Calculated properties

- Hf₃GaC (space group #221): HSE06 min. optical phonon freq. at Γ (imag. as negative) 105.2 cm⁻¹
- KHSO₃ (space group #2): MACE-MPA-0 (machine-learned potential) min. optical phonon freq. at Γ (imag. as negative) 64.08 cm⁻¹
- PdNi2AsTe (space group P21/m): SevenNet-0 (machine-learned potential) min. optical phonon freq. at Γ (imag. as negative) 41.85 cm⁻¹
- Ag2ZnBr2I2 (space group P1): PET-OMat-S (machine-learned potential) min. optical phonon freq. at Γ (imag. as negative) 27.41 cm⁻¹
- Ru₃Ga (space group #225): PBEsol min. optical phonon freq. at Γ (imag. as negative) 182.9 cm⁻¹
- Hf2MnCo3 (space group R-3m): PET-OMat-S (machine-learned potential) min. optical phonon freq. at Γ (imag. as negative) 110.8 cm⁻¹
- Pb2Zn6Se4Te3S (space group Fmm2): PET-OMat-S (machine-learned potential) min. optical phonon freq. at Γ (imag. as negative) 23.06 cm⁻¹
- Hf₄NbS₈Te₂ (space group #156): r2SCAN+rVV10 min. optical phonon freq. at Γ (imag. as negative) 12.99 cm⁻¹
- C₈H₁₂O₄ (space group #2), P = 8 GPa: rVV10 min. optical phonon freq. at Γ (imag. as negative) 103.9 cm⁻¹
- Zr₂Pd₂InBi (space group #122): PBEsol min. optical phonon freq. at Γ (imag. as negative) 82.99 cm⁻¹
- Pb₂ZnSSe₂ (space group #107): PET-OMAD-S (machine-learned potential) min. optical phonon freq. at Γ (imag. as negative) -106.4 cm⁻¹
- Zr₃Pt₄As₄ (space group #121): PBEsol min. optical phonon freq. at Γ (imag. as negative) 81.47 cm⁻¹